Computed values

Within HSE06, beryllium carbonate (BeCO3) (Ama2, no. 40) is found to have a calculated least direct gap of 8.01 eV.